First-principles data

Q: What does DFT (PBE) give for AuCu2PdSn2 in No. 63?
A: The ΔE vs. I4mm order is 3.684 meV/atom.

Task: estimate the vdW-DF-cx+U result for MoO5W in No. 65 (remark: doubtful: it includes the strain energy of another functional's geometry).
Answer: ΔE vs. I4mm order -3.141 meV/atom

Task: estimate the PET-OMAD-S (machine-learned potential) result for Pb2ZrTiO6 (PZT 50/50) in No. 99 (P4mm-type order, 33% pairs of dissimilar atoms) (remark: doubtful: it relaxed to a cell whose proportions differ from the given one's by over 8%).
Answer: ΔE vs. I4mm order 6.149 meV/atom

Task: estimate the DFT (r2SCAN) result for HfTiCu2Ge2 in Cmcm (remark: doubtful: it includes the strain energy of another functional's geometry).
Answer: ΔE vs. I4mm order 1.168 meV/atom

Q: What does PET-OMat-S (machine-learned potential) give for BaSrTi2O6 (BST50) in No. 123 (P4/mmm-type order, 67% pairs of dissimilar atoms) (remark: doubtful: the cells may differ in a second way, such as a distortion that only some of them made, so their differences needn't come from the stated change)?
A: The ΔE vs. I4mm order is 2.376 meV/atom.

Q: What does DFT (PBEsol) give for La4BiSb in Cmcm (remark: doubtful: it includes the strain energy of another functional's geometry)?
A: The ΔE vs. I4mm order is 1.930 meV/atom.

Task: estimate the rev-vdW-DF2 result for HfO6Pb2Sn in No. 99 (P4mm-type order, 67% pairs of dissimilar atoms).
Answer: ΔE vs. I4mm order 7.407 meV/atom